| crystal | case | theory | remark | nuclear quadrupole coupling constant C_Q of ¹⁷O [MHz] |
|---|---|---|---|---|
| amorphous In2O3 | O atom (bonded to 3 In at 2.06 to 2.10 Å), defect-free, quenched sample 3 | HSE06 on r²SCAN geometries | such values missed their lab check; a learned potential made the glass | 4.34 |